Calculated properties

Bis(ethylcyclopentadienyl)ruthenium adsorbed on a full inhibitor layer of bis(dimethylamino)dimethylsilane (bound by SiMe2(NMe2)2 → SiC6H17N2* + ½ H2; 1.9 per nm²) on clean Ru(0001) surface (slab cell with a surface area of 1.57 nm²) was studied in transition-state theory on optB88-vdW//r²SCAN+rVV10 (remark: not checked against measurements; with estimated vibrations), where its k<sub>B</sub> T² d ln k<sub>des</sub>/dT for molecular desorption at 250 °C equals 0.79 eV, its log10(k<sub>des</sub>/s⁻¹) for molecular desorption at 150 °C equals 8.8, its log10(k<sub>des</sub>/s⁻¹) for molecular desorption at 250 °C equals 10.6 and its log10(k<sub>des</sub>/s⁻¹) for molecular desorption at 350 °C equals 11.8.

Methoxytrimethylsilane adsorbed on methylated a-SiO<sub>2</sub> representing SiOCH, with surface densities of 2.8 nm⁻² for Si-CH<sub>3</sub> and 1.4 nm⁻² for OH (slab cell with a surface area of 1.45 nm²) was studied in transition-state theory on rev-vdW-DF2//r²SCAN+rVV10 (remark: not checked against measurements; one patch of a glass that a learned potential made; the slab may have a lower form), where its k<sub>B</sub> T² d ln k<sub>des</sub>/dT for molecular desorption at 250 °C equals 0.74 eV, its log10(k<sub>des</sub>/s⁻¹) for molecular desorption at 150 °C equals 9.3, its log10(k<sub>des</sub>/s⁻¹) for molecular desorption at 250 °C equals 11.0, its log10(k<sub>des</sub>/s⁻¹) for molecular desorption at 350 °C equals 12.2 and its log10(k<sub>des</sub>/s⁻¹) for molecular desorption at 450 °C equals 13.0.

Tetrakis(dimethylamido)hafnium adsorbed on a full inhibitor layer of aniline (bound by aniline → C6H6N* + ½ H2; 2.0 per nm²) on clean W(110) surface (slab cell with a surface area of 1.48 nm²) was studied in transition-state theory on optB88-vdW//r²SCAN+rVV10 (remark: not checked against measurements; its electronic state is in doubt; with estimated vibrations), where its k<sub>B</sub> T² d ln k<sub>des</sub>/dT for molecular desorption at 250 °C equals 1.01 eV, its log10(k<sub>des</sub>/s⁻¹) for molecular desorption at 150 °C equals 7.1, its log10(k<sub>des</sub>/s⁻¹) for molecular desorption at 250 °C equals 9.4 and its log10(k<sub>des</sub>/s⁻¹) for molecular desorption at 350 °C equals 10.9.

Bis(ethylcyclopentadienyl)ruthenium adsorbed on a full inhibitor layer of trichloro(propyl)silane (bound by Si(nPr)Cl3 → SiC3H7Cl2* + Cl*; 1.7 per nm²), less one molecule per cell, on bare TiN(100) (1.78 nm² cell) was studied in transition-state theory on rev-vdW-DF2//r²SCAN+rVV10 (remark: not checked against measurements; with estimated vibrations), where its k<sub>B</sub> T² d ln k<sub>des</sub>/dT for molecular desorption at 250 °C equals 1.33 eV, its log10(k<sub>des</sub>/s⁻¹) for molecular desorption at 150 °C equals 2.3, its log10(k<sub>des</sub>/s⁻¹) for molecular desorption at 250 °C equals 5.4 and its log10(k<sub>des</sub>/s⁻¹) for molecular desorption at 350 °C equals 7.4.

Mo(C6H6)2 adsorbed on amorphous Si<sub>3</sub>N<sub>4</sub>, surface groups: 4.3 NH<sub>2</sub>/nm² + 4.3 NH/nm² (slab cell with a surface area of 1.16 nm²) was studied in transition-state theory on ωB97M-V//r²SCAN+rVV10 (remark: not checked against measurements; a structure isn't fully relaxed; one patch of a glass that a learned potential made; the slab has a lower form), where its k<sub>B</sub> T² d ln k<sub>des</sub>/dT for molecular desorption at 250 °C equals 0.82 eV, its log10(k<sub>des</sub>/s⁻¹) for molecular desorption at 150 °C equals 6.9, its log10(k<sub>des</sub>/s⁻¹) for molecular desorption at 250 °C equals 8.8, its log10(k<sub>des</sub>/s⁻¹) for molecular desorption at 350 °C equals 10.1 and its log10(k<sub>des</sub>/s⁻¹) for molecular desorption at 450 °C equals 10.9.

Within transition-state theory on r²SCAN+rVV10, MoCl5 adsorbed on a full inhibitor layer of butanoic acid (bound by nPrCOOH + OH* → C4H7O2* + H2O; 4.5 per nm²), less one molecule per cell, on non-crystalline Al<sub>2</sub>O<sub>3</sub> with 7.2 surface OH groups per square nanometer (slab cell with a surface area of 1.11 nm²) (remark: not checked against measurements; one patch of a glass that a learned potential made; the reference layer relaxed to a lower form; the slab has a lower form; with estimated vibrations) is found to have a k<sub>B</sub> T² d ln k<sub>des</sub>/dT for molecular desorption at 400 °C of 1.45 eV, a log10 of the pre-exponential for desorption of the adsorbed molecule without reaction, in s⁻¹, at 400 °C of 17.2, a log10(k<sub>des</sub>/s⁻¹) for molecular desorption at 250 °C of 3.2, a log10(k<sub>des</sub>/s⁻¹) for molecular desorption at 400 °C of 6.3 and a log10(k<sub>des</sub>/s⁻¹) for molecular desorption at 550 °C of 8.3.

Tetrakis(dimethylamido)hafnium adsorbed on a full inhibitor layer of methoxytrimethylsilane (bound by SiMe3(OMe) + H* → SiC3H9* + CH4O; 2.5 per nm²), less one molecule per cell, on non-crystalline HfO<sub>2</sub> with 6.7 surface OH groups per square nanometer (slab cell with a surface area of 1.19 nm²) was studied in transition-state theory on HSE06-D3(BJ)//r²SCAN+rVV10 (remark: not checked against measurements; one patch of a glass that a learned potential made; with estimated vibrations), where its k<sub>B</sub> T² d ln k<sub>des</sub>/dT for molecular desorption at 250 °C equals 1.08 eV, its log10(k<sub>des</sub>/s⁻¹) for molecular desorption at 150 °C equals 6.2, its log10(k<sub>des</sub>/s⁻¹) for molecular desorption at 250 °C equals 8.7 and its log10(k<sub>des</sub>/s⁻¹) for molecular desorption at 350 °C equals 10.4.

Bis(acetylacetonato)dioxomolybdenum adsorbed on a full inhibitor layer of aniline (bound by aniline → C6H6N* + ½ H2; 2.6 per nm²), less one molecule per cell, on clean Mo(110) surface (slab cell with a surface area of 1.54 nm²) was studied in transition-state theory on optB88-vdW//r²SCAN+rVV10 (remark: not checked against measurements; with estimated vibrations), where its k<sub>B</sub> T² d ln k<sub>des</sub>/dT for molecular desorption at 250 °C equals 5.21 eV, its log10(k<sub>des</sub>/s⁻¹) for molecular desorption at 150 °C equals -39.8, its log10(k<sub>des</sub>/s⁻¹) for molecular desorption at 250 °C equals -28.0 and its log10(k<sub>des</sub>/s⁻¹) for molecular desorption at 350 °C equals -19.9.

Within transition-state theory on HSE06-D3(BJ)//r²SCAN+rVV10, H2 adsorbed on Cu2O(100) with 5.6 bridging OH per nm² (a model of copper's native oxide), carrying the product of O-H* + Ru(PhEt)(Et-chd) → O-Ru(PhEt)(Et-chd·H)* (slab cell with a surface area of 1.43 nm²) (remark: not checked against measurements) is found to have a k<sub>B</sub> T² d ln k<sub>des</sub>/dT for molecular desorption at 250 °C of 0.04 eV, a log10(k<sub>des</sub>/s⁻¹) for molecular desorption at 150 °C of 11.9, a log10(k<sub>des</sub>/s⁻¹) for molecular desorption at 250 °C of 12.0, a log10(k<sub>des</sub>/s⁻¹) for molecular desorption at 350 °C of 12.1 and a log10(k<sub>des</sub>/s⁻¹) for molecular desorption at 450 °C of 12.1.

NH3 adsorbed on a full inhibitor layer of acetylacetone (enol) (bound by Hacac → C5H7O2* + ½ H2; 2.7 per nm²) on clean Cu(111) surface (slab cell with a surface area of 1.48 nm²) was studied in transition-state theory on rev-vdW-DF2//r²SCAN+rVV10 (remark: r2SCAN+rVV10 missed its lab check on layers' densities and losses; includes a rearrangement of the surface), where its k<sub>B</sub> T² d ln k<sub>des</sub>/dT for molecular desorption at 250 °C equals 0.41 eV, its log10(k<sub>des</sub>/s⁻¹) for molecular desorption at 150 °C equals 11.7 and its log10(k<sub>des</sub>/s⁻¹) for molecular desorption at 250 °C equals 12.7.

Tetrakis(dimethylamido)hafnium adsorbed on a full inhibitor layer of trimethoxy(propyl)silane (bound by Si(nPr)(OMe)3 + H* → SiC5H13O2* + CH4O; 2.0 per nm²) on non-crystalline TiO<sub>2</sub> with 4.1 surface OH groups per square nanometer (slab cell with a surface area of 1.46 nm²) was studied in transition-state theory on optB88-vdW//r²SCAN+rVV10 (remark: not checked against measurements; one patch of a glass that a learned potential made; with estimated vibrations), where its k<sub>B</sub> T² d ln k<sub>des</sub>/dT for molecular desorption at 250 °C equals 1.11 eV, its log10(k<sub>des</sub>/s⁻¹) for molecular desorption at 150 °C equals 5.8, its log10(k<sub>des</sub>/s⁻¹) for molecular desorption at 250 °C equals 8.4 and its log10(k<sub>des</sub>/s⁻¹) for molecular desorption at 350 °C equals 10.1.